{"formula": "monoclinic BGa₇N₈", "sg": "Pm", "xc": "GGA-PBEsol", "mean electron effective mass [m_e]": 0.21}
{"formula": "tetragonal O₃RuSr", "sg": "I4/mcm", "case": "+2.4% (001) biaxial strain, out-of-plane dimension fixed", "xc": "MACE-MPA-0 (machine-learned potential)", "energy relative to the unstrained cell [meV/atom]": 14.45, "mean in-plane stress, positive in tension [GPa]": 7.271}
{"formula": "K3Au3Sb2", "sg": "R-3m", "case": "-1.5% uniaxial strain along [0001]", "xc": "HSE06@PBE", "calculated smallest direct gap [eV]": 1.515}
{"formula": "CSiO4", "sg": "Cmmm", "xc": "PBEsol+U", "mean electron effective mass [m_e]": 0.48}
{"formula": "SnSiO4", "sg": "P2", "xc": "PET-OMat-S (machine-learned potential)", "volume [Å³/atom]": 14.8}
{"formula": "orthorhombic GaInPSb", "sg": "Pmm2", "case": "-1% biaxial strain parallel to (001)", "xc": "CHGNet 0.3.0 (machine-learned potential)", "remark": "doubtful: it relaxed to a cell whose proportions differ from the given one's by over 8%", "energy relative to the unstrained cell [meV/atom]": 0.583, "mean in-plane stress, positive in tension [GPa]": -0.311}
{"formula": "orthorhombic PdPtSn₈", "sg": "C222", "case": "+1.5% [100] uniaxial strain", "xc": "GGA-PBE", "density of states within about 0.2 eV of the Fermi level [states/eV per atom]": 0.423, "energy relative to the unstrained cell [meV/atom]": 1.480, "uniaxial stress, positive in tension [GPa]": 1.129}
{"formula": "orthorhombic BiPZn₃", "sg": "Pmm2", "xc": "MACE-MPA-0 (machine-learned potential)", "volume [Å³/atom]": 22.7}
{"formula": "GeSe", "case": "ultrathin sheet, biaxially strained in plane by -1.5%", "xc": "GGA-PBEsol", "ionization energy [eV]": 4.01}
{"formula": "orthorhombic Ga₂Pd₂ScTa", "sg": "Pmc2₁", "xc": "r²SCAN", "volume [Å³/atom]": 16.4}
{"formula": "TiNbN2", "sg": "Imma", "xc": "MACE-MPA-0 (machine-learned potential)", "shear modulus (Hill average) [GPa]": 120.4, "Young's modulus (Hill average) [GPa]": 316.4, "highest zone-centre vibration of the computed cell [cm⁻¹]": 575.3, "energy relative to the P4/mmm order [meV/atom]": -17.93, "Poisson's ratio (Hill average)": 0.314, "longitudinal speed of sound in a polycrystal [km/s]": 8.051}
{"formula": "rhombohedral Hf₂NiPtSn₂", "sg": "R3m", "xc": "MACE-MPA-0 (machine-learned potential)", "shear modulus (Hill average) [GPa]": 62.15, "Young's modulus (Hill average) [GPa]": 162.1, "elastic constant C11 [GPa]": 222.1, "elastic constant C12 [GPa]": 99.95, "elastic constant C13 [GPa]": 94.31, "elastic constant C33 [GPa]": 222.7}